Calculated properties

[PBEsol] CoNi3 (space group P4/mmm, #123): lowest zone-center optical phonon frequency (negative if imaginary) = 163.1 cm^-1
[HSE06] VPd2, (100) film, about 12 Å thick, with Ni for the outermost Pd: theoretical energy band gap = 0.00 eV
[HSE06] kesterite Cu2ZnSnSe4 (space group I-4): theoretical E_gap (HOMO-LUMO) = 0.845 eV
[r2SCAN] GeNi5PtSi5 (space group Pm, #6), neutral Ni vacancy (site 4 of 5), simulation box of 24 atoms: near-Fermi-level density of states (DOS, window half-width ≈ 0.4 eV) = 0.290 states/eV per atom
[r2SCAN] N2VW (space group P3m1, #156): a = 2.810 Å, unit cell dimension c = 16.48 Å
[r2SCAN] CoNi2Zn (space group R-3m, #166) (remark: doubtful): mean atomic volume = 11.1 Å^3/atom
[PBEsol] Hf2MgNi9 (space group P4/mmm, #123), Hf-site W, 1 of 8 replaced: near-Fermi-level density of states (DOS, window half-width ≈ 0.4 eV) = 0.779 states/eV per atom, spin polarization ratio near the Fermi energy = -15.20 %, total spin moment m_s of the cell = 2.605 μ_B, largest local spin magnetic moment μ_spin = 0.262 μ_B
[PBEsol] C2Hf4InTe (space group Amm2, #38): mean atomic volume = 17.1 Å^3/atom
[PBEsol+SOC] B2Fe2OsZr (space group Cmmm, #65): net magnetization = 0.36 μB/atom
[LAK] Al3Mg2Rh (space group P63/mmc, #194), neutral Al on the Rh site, simulation box of 36 atoms: near-Fermi-level density of states (DOS, window half-width ≈ 0.4 eV) = 0.312 states/eV per atom
[HSE06] PtAu2Zn (space group P4mm), Cu substituting for Zn, 1 in 8: near-Fermi-level density of states (DOS, window half-width ≈ 0.4 eV) = 0.233 states/eV per atom
[PBEsol] Co3Pd (space group P63/mmc, #194): mean atomic volume = 11.6 Å^3/atom
[PBEsol] InNbO6Sr2 (space group P21/c, #14), Nb-site Zr, 1 of 4 replaced: theoretical widest band gap in the vicinity of the Fermi level = 3.692 eV, theoretical E_gap (HOMO-LUMO) = 0.000 eV
[r2SCAN] ScYZn6 (space group P4/mmm, #123), Zn-site Cu (next to 8 Zn), 1 of 24 replaced: near-Fermi-level density of states (DOS, window half-width ≈ 0.4 eV) = 0.270 states/eV per atom
[PBEsol] HfLa2Pt2Zr (001) (space group Ibam, #72), film 7.0 angstroms in thickness: near-Fermi-level density of states (DOS, window half-width ≈ 0.2 eV) = 1.293 states/eV per atom
[HSE06+D3(BJ)] Cl2I2Zr (space group P2/c, #13), neutral Cl vacancy, 30-atom supercell, referenced to the pure elements (remark: doubtful: it includes the strain energy of another functional's geometry): defect formation energy = 3.99 eV